Calculated properties

r2SCAN on HSE06 geometries gives the Ga–vacancy complex (GaAl–VN) in aluminum nitride (charge -2, spin 1/2, about Cs symmetry, nucleus: Al with 4 N at 1.86 to 1.90 Å, 5.25 Å from the atom with the most spin, mean of 2 alike) (remark: the isotropic part lacks core polarization) an isotropic ²⁷Al HFCC of 27.8 MHz and a ²⁷Al anisotropic hyperfine constant b (A∥ = a + 2b) of 1.69 MHz.